* PtNi<sub>3</sub>V (Cm): DFT (r2SCAN) states at the Fermi level 1.07 per eV per atom
* Bi<sub>2</sub>YLa<sub>2</sub> (P4/mbm): r2SCAN+rVV10 states at the Fermi level 0.62 per eV per atom
* InSb<sub>3</sub> (Cmcm): r2SCAN+rVV10 states at the Fermi level 0.39 per eV per atom
* MgAu8In2 (C2/m): DFT (r2SCAN) states at the Fermi level 0.25 per eV per atom
* bixbyite-type uranium sesquinitride: DFT (r2SCAN) states at the Fermi level 0.74 per eV per atom
* Bi<sub>3</sub>AuPd<sub>4</sub>Sr<sub>2</sub> (P-4m2): r2SCAN+rVV10 states at the Fermi level 0.43 per eV per atom
* Ba2AgIn3 (Cm): DFT (r2SCAN) states at the Fermi level 0.62 per eV per atom
* NbMn<sub>2</sub>Si (Fm-3m): DFT (r2SCAN) states at the Fermi level 0.34 per eV per atom
* Sn<sub>2</sub>Ti<sub>4</sub>BN (P-3m1): DFT (r2SCAN) states at the Fermi level 0.44 per eV per atom
* In<sub>9</sub>Cu<sub>4</sub>Y<sub>11</sub> (Cmmm): DFT (r2SCAN) states at the Fermi level 0.62 per eV per atom
* CoFe<sub>7</sub> (C2/m): DFT (r2SCAN) states at the Fermi level 0.63 per eV per atom
* Ni2RhPd (I4/mmm): DFT (r2SCAN) states at the Fermi level 1.06 per eV per atom
* SnNiSc<sub>2</sub> (P2<sub>1</sub>/m): DFT (r2SCAN) states at the Fermi level 0.35 per eV per atom
* Cu3GeF8 (C222): r2SCAN+U states at the Fermi level 0.45 per eV per atom
* Pd2Pt5Zn2 (C2/m): DFT (r2SCAN) states at the Fermi level 0.82 per eV per atom
* Ca2ZnSi3 (Fmmm): DFT (r2SCAN) states at the Fermi level 0.34 per eV per atom